First-principles data

Task: estimate the HSE06 on r2SCAN+rVV10 geometries result for ferroelectric Pca21-phase HfO2 with uncompensated V_O (3.12% of O sites) ((111) thin film, ε_biaxial = +2%, Hf32O62 supercell, coherent switching via Pbcm with oxygen passing through the cation layers).
Answer: computed band gap (at the transition state) 2.5 eV

Task: estimate the HSE06 result for monoclinic (P21/c) Hf0.5Zr0.5O2 with Y on 6.25% of the cation sites and Cl on 3.12% of the anion sites (stress-free, one quasi-random Hf15Zr15Y2O62Cl2 cell) (remark: not checked against measurements).
Answer: computed band gap (counting any defect levels) 5.3 eV